Calculated properties

clean Cu Σ3(112) GB by LDA (Quantum ESPRESSO, on a learned potential's structure) => grain-boundary energy γGB 0.733 J/m²